{"compound": "RuCd2H6", "space_group": "Fm-3m", "method": "DFT (r2SCAN)", "nearest neighbours (Ru–H) [Å]": 1.68, "nearest neighbours (Cd–H) [Å]": 2.43}
{"compound": "MnAgO₃", "space_group": "Cmmm", "method": "r²SCAN+U", "wavelength (dip in reflectance) [nm]": 460, "reflectance (dip in reflectance) [%]": 31}
{"compound": "thiospinel CoNi₂S₄", "space_group": "Fd3̄m", "method": "DFT (r2SCAN)", "absorption of a small sphere in water (400 to 700 nm) [μm²/μm³]": 18, "absorption of a small sphere in water (700 to 1350 nm) [μm²/μm³]": 7.0}
{"compound": "NaScGe2Cl8", "space_group": "P-1", "method": "r²SCAN+rVV10", "hole mass (at 21° from [110]) [m_e]": 0.90, "hole mass (at 21° from a) [m_e]": 1.5, "hole mass (at 8° from the normal to the ab plane) [m_e]": 3.9}
{"compound": "TiVO4", "space_group": "Pm", "method": "r²SCAN+U", "calculated band gap [eV]": 0.95}
{"compound": "Pt₄La₂LiSi₃", "space_group": "P4̄m2", "method": "DFT (r2SCAN)", "reflectance (450 nm) [%]": 39, "reflectance (550 nm) [%]": 45, "reflectance (633 nm) [%]": 49, "reflectance (650 nm) [%]": 48}
{"compound": "PuPaSe₄", "space_group": "P4/mmm", "method": "r²SCAN+rVV10", "states at Fermi level with spin-orbit coupling [per eV per atom]": 0.36}
{"compound": "AlGa₂Zr₂", "space_group": "C2/m", "method": "DFT (r2SCAN)", "shear modulus [GPa]": 75.2, "Young's modulus [GPa]": 187, "Poisson ratio": 0.24, "density [g/cm³]": 6.33, "hydrostatic bulk modulus [GPa]": 120, "universal anisotropy index": 0.48}
{"compound": "PdMg₃", "space_group": "Pmmn", "method": "DFT (r2SCAN)", "formation energy [eV per atom]": -0.37}
{"compound": "VSnTe₄", "space_group": "C2/m", "method": "r²SCAN+rVV10", "electrons per atom (filled shells, Sn 5s)": 1.5, "band centre from the Fermi level (filled shells, Sn 5s) [eV]": -7.28, "electrons per atom (filled shells, Sn 5p)": 2.2, "electrons per atom (filled shells, V 3d)": 3.8, "band centre from the Fermi level (filled shells, V 3d) [eV]": -1.45, "electrons per atom (filled shells, Te 5s)": 1.8}
{"compound": "AgCo₂Zr₂", "space_group": "P4/mbm", "method": "r²SCAN+SOC", "orbital moments (spins along c, Co) [μB]": 0.050, "orbital moments (spins along a, Co) [μB]": 0.054}
{"compound": "TlPbBiS3", "space_group": "P21/m", "method": "r²SCAN+rVV10", "nearest neighbours (Bi–S) [Å]": 2.82, "nearest neighbours (Pb–S) [Å]": 2.83, "nearest neighbours (Tl–S) [Å]": 3.15}
{"compound": "C₁₆H₁₃NO₃", "space_group": "P2₁", "method": "r²SCAN+rVV10", "mean Bader charge (C) [e]": 0.22, "mean Bader charge (H) [e]": 0.11, "mean Bader charge (O) [e]": -1.18, "mean Bader charge (N) [e]": -1.31}
{"compound": "CuAgI₂Br₆", "space_group": "P1̄", "method": "hybrid DFT (HSE06)", "calculated least direct gap [eV]": 0.69}
{"compound": "TiAl₂Sr₃O₈", "space_group": "P3̄m1", "method": "DFT (r2SCAN)", "energy above hull [meV/atom]": 82, "cohesive energy [eV/atom]": 6.11, "density [g/cm³]": 4.49}
{"compound": "Cr₃Ta₃C", "space_group": "Fd3̄m", "method": "DFT (r2SCAN)", "interband ε2 (0.5 eV)": 72, "interband ε2 (0.75 eV)": 89, "interband ε2 (1 eV)": 53, "interband ε2 (1.25 eV)": 38, "interband ε2 (1.5 eV)": 31, "interband ε2 (2 eV)": 35}